Simulation summary

formula  space group  case  theory  result
adsorbed antimony cluster of 5 atoms on clean TaC(100)  -  lowest-energy 3D or upright configuration  r2SCAN+rVV10  smallest Sb-Sb separation within the cluster 2.98 Å; d_min(C_surf) 2.57 Å; Q_Bader of the cluster -0.52 e; total Hirshfeld spin moment of the cluster 0.0 Bohr magnetons; adhesion energy relative to the free cluster frozen in its supported geometry (positive = bound) 6.85 eV
zinc-blende GaP  F-43m  S on P's site next to a vacancy of Ga, charge -1, spin 1/2, about Cs symmetry, nucleus: S with 3 Ga at 2.34 to 2.35 Å, part of the defect, 3.77 Å from the atom with the most spin  DD-PBE0 on HSE06 geometries  ³³S nuclear quadrupole coupling constant 18.3 MHz; spin-up minus spin-down electron count in the atom's Voronoi cell 0.005 electrons